DFT results

[PBEsol on rescaled r2SCAN geometries] IrAl [Pm-3m], free-standing 0.75 nm thick (100) film, 5 atomic layers, both faces Al-terminated, 300 K, current along [010] (remark: not checked against measurements): width-normalized ballistic conductance at ΔEF = -0.2 eV = 5.41 G₀/nm, width-normalized ballistic conductance at ΔEF = -0.1 eV = 5.48 G₀/nm, width-normalized ballistic conductance at ΔEF = +0.1 eV = 6.60 G₀/nm, width-normalized ballistic conductance at ΔEF = +0.2 eV = 8.57 G₀/nm
[RPBE on rescaled r2SCAN geometries] cubic RuSi [No. 221], freestanding 0.44-nm-thick (100)-oriented thin film, 3 atomic planes, both outermost planes Si, [010] transport at 300 K (remark: not checked against measurements): ballistic conductance per unit width G/W = 5.21 G₀/nm, Sharvin conductance per unit area = 0.914 ×10¹⁵ S/m², Sharvin conductance per unit area relative to the bulk value = 2.06, conductivity relative to bulk at the same constant relaxation time = 1.24
[PBEsol + non-self-consistent spin-orbit coupling on rescaled r2SCAN geometries] cubic Nb [No. 229], freestanding 0.48-nm-thick (111)-oriented thin film, 5 monolayers, 300 K, transport along [10-1] (remark: not checked against measurements): width-normalized ballistic conductance at ΔEF = -0.2 eV = 4.10 G₀/nm, width-normalized ballistic conductance at ΔEF = -0.1 eV = 3.94 G₀/nm, width-normalized ballistic conductance at ΔEF = +0.1 eV = 4.16 G₀/nm, width-normalized ballistic conductance at ΔEF = +0.2 eV = 4.47 G₀/nm
[r2SCAN] TaAs [I41md], free-standing 1.12 nm thick (112) film, 10 atomic layers, unlike faces with the top one Ta-terminated, 300 K, current along [1-10] (remark: not checked against measurements; magnetic here, unlike the bulk, perhaps spuriously; functionals differ widely on its moments; very sensitive to the Fermi level): width-normalized ballistic conductance at ΔEF = -0.2 eV = 1.58 G₀/nm, width-normalized ballistic conductance at ΔEF = -0.1 eV = 1.10 G₀/nm, width-normalized ballistic conductance at ΔEF = +0.1 eV = 2.05 G₀/nm, width-normalized ballistic conductance at ΔEF = +0.2 eV = 3.15 G₀/nm
[PBEsol + non-self-consistent spin-orbit coupling on rescaled r2SCAN geometries] RuAl [Pm-3m], free-standing 0.84 nm thick (110) film, 4 atomic layers, 300 K, current along [1-10] (remark: not checked against measurements; functionals differ widely on its moments): ballistic conductance per unit width G/W = 8.79 G₀/nm, Sharvin conductance per unit area = 0.809 ×10¹⁵ S/m², Sharvin conductance per unit area relative to the bulk value = 0.605, conductivity relative to bulk at the same constant relaxation time = 0.466
[RPBE on rescaled r2SCAN geometries] orthorhombic NiSi [No. 62], freestanding 0.84-nm-thick (001)-oriented thin film, 12 atomic planes, Si termination top and bottom, bulk-truncated d12(Si–Ni) = 0.59 Å, 300 K, I ∥ [010] (remark: not checked against measurements; a slightly lower magnetic state may exist): ballistic conductance per unit width G/W = 7.03 G₀/nm, Sharvin conductance per unit area = 0.642 ×10¹⁵ S/m², Sharvin conductance per unit area relative to the bulk value = 1.14, conductivity relative to bulk at the same constant relaxation time = 0.820
[PBEsol] cubic CoAl [No. 221], freestanding 1.2-nm-thick (110)-oriented thin film, 6 monolayers, 300 K, transport along [001] (remark: not checked against measurements): ballistic conductance per unit width G/W = 10.4 G₀/nm, Sharvin conductance per unit area = 0.670 ×10¹⁵ S/m², Sharvin conductance per unit area relative to the bulk value = 1.38, conductivity relative to bulk at the same constant relaxation time = 1.04
[RPBE on rescaled r2SCAN geometries] tetragonal Al3Ti [No. 139], freestanding 0.69-nm-thick (112)-oriented thin film, D022 structure, 3 atomic layers, 300 K, current along [1-10] (remark: not checked against measurements; functionals differ widely on its moments): width-normalized ballistic conductance at ΔEF = -0.2 eV = 4.86 G₀/nm, width-normalized ballistic conductance at ΔEF = -0.1 eV = 4.03 G₀/nm, width-normalized ballistic conductance at ΔEF = +0.1 eV = 4.00 G₀/nm, width-normalized ballistic conductance at ΔEF = +0.2 eV = 3.44 G₀/nm
[RPBE on rescaled r2SCAN geometries] tetragonal NbAs [No. 109], freestanding 0.59-nm-thick (001)-oriented thin film, 4 atomic planes, different top and bottom terminations (top: Nb), 300 K, current flow in the better-conducting in-plane ⟨100⟩ direction (remark: not checked against measurements): ballistic conductance per unit width G/W = 3.56 G₀/nm, Sharvin conductance per unit area = 0.465 ×10¹⁵ S/m², Sharvin conductance per unit area relative to the bulk value = 8.69, conductivity relative to bulk at the same constant relaxation time = 6.17, percentage of ballistic conductance carried by majority-spin electrons = 61 %
[r2SCAN] tetragonal TaP [No. 109], freestanding 1.14-nm-thick (001)-oriented thin film, at 300 K, transport along the less conducting in-plane <100> axis, 8 atomic planes, top and bottom surfaces differ, upper one terminated by Ta (remark: not checked against measurements; magnetic here, unlike the bulk, perhaps spuriously; functionals differ widely on its moments): ballistic conductance per unit width G/W = 3.96 G₀/nm, Sharvin conductance per unit area = 0.269 ×10¹⁵ S/m², Sharvin conductance per unit area relative to the bulk value = 5.27, conductivity relative to bulk at the same constant relaxation time = 3.44, percentage of ballistic conductance carried by majority-spin electrons = 54 %
[r2SCAN] cubic Mo [No. 229], freestanding 0.73-nm-thick (111)-oriented thin film, 8 layers of atoms, upper face decorated with ordered fluorine adatoms (5.8 nm⁻²), J ∥ [1-21], T = 300 K (remark: not checked against measurements): ballistic conductance per unit width G/W = 5.69 G₀/nm, Sharvin conductance per unit area = 0.605 ×10¹⁵ S/m², Sharvin conductance per unit area relative to the bulk value = 0.507, conductivity relative to bulk at the same constant relaxation time = 0.155, ballistic conductance normalized to the clean-film value in the same crystallographic direction = 0.784
[RPBE on rescaled r2SCAN geometries] hexagonal MoP [No. 187], freestanding 1.11-nm-thick (0001)-oriented thin film, 7 atomic layers thick, Mo-terminated top and bottom, top side covered with 5.5 ordered N adatoms per nm², current in the [1-100] direction at 300 K (remark: not checked against measurements): width-normalized ballistic conductance at ΔEF = -0.2 eV = 7.78 G₀/nm, width-normalized ballistic conductance at ΔEF = -0.1 eV = 7.85 G₀/nm, width-normalized ballistic conductance at ΔEF = +0.1 eV = 6.92 G₀/nm, width-normalized ballistic conductance at ΔEF = +0.2 eV = 6.02 G₀/nm
[RPBE on rescaled r2SCAN geometries] cubic NiSi2 [No. 225], freestanding 4.04-nm-thick (111)-oriented thin film, 39 atomic planes, Si termination top and bottom, bulk-truncated d12(Si–Ni) = 0.78 Å, 300 K, I ∥ [1-21] (remark: not checked against measurements): ballistic conductance per unit width G/W = 27.2 G₀/nm, Sharvin conductance per unit area = 0.512 ×10¹⁵ S/m², Sharvin conductance per unit area relative to the bulk value = 0.825, conductivity relative to bulk at the same constant relaxation time = 0.671
[r2SCAN] hexagonal Ru [No. 194], freestanding 0.95-nm-thick (11-20)-oriented thin film, 7 monolayers, 300 K, transport along [0001] (remark: not checked against measurements; magnetic here, unlike the bulk, perhaps spuriously; functionals differ widely on its moments): ballistic conductance per unit width G/W = 13.9 G₀/nm, Sharvin conductance per unit area = 1.13 ×10¹⁵ S/m², Sharvin conductance per unit area relative to the bulk value = 0.675, conductivity relative to bulk at the same constant relaxation time = 0.361, percentage of ballistic conductance carried by majority-spin electrons = 50 %
[RPBE on rescaled r2SCAN geometries] cubic CoSi2 [No. 225], freestanding 0.61-nm-thick (111)-oriented thin film, 6 atomic planes, Si termination top and bottom, bulk-truncated d12(Si–Co) = 0.77 Å, 300 K, I ∥ [10-1] (remark: not checked against measurements): width-normalized ballistic conductance at ΔEF = -0.2 eV = 9.89 G₀/nm, width-normalized ballistic conductance at ΔEF = -0.1 eV = 9.22 G₀/nm, width-normalized ballistic conductance at ΔEF = +0.1 eV = 7.21 G₀/nm, width-normalized ballistic conductance at ΔEF = +0.2 eV = 6.18 G₀/nm
[PBEsol on rescaled r2SCAN geometries] cubic Al3Sc [No. 221], freestanding 1.89-nm-thick (111)-oriented thin film, 8 layers of atoms, upper face decorated with ordered oxygen adatoms (3.5 nm⁻²), J ∥ [10-1], T = 300 K (remark: not checked against measurements): width-normalized ballistic conductance at ΔEF = -0.2 eV = 9.95 G₀/nm, width-normalized ballistic conductance at ΔEF = -0.1 eV = 8.41 G₀/nm, width-normalized ballistic conductance at ΔEF = +0.1 eV = 7.97 G₀/nm, width-normalized ballistic conductance at ΔEF = +0.2 eV = 9.16 G₀/nm